Simulation summary

| Compound | Case | Method | Formation energy E_f [eV] |
|---|---|---|---|
| tetragonal yttrium dicarbide | neutral vacancy on the yttrium sublattice, 24-atom cell, C-rich | DFT (r2SCAN) | 3.63 |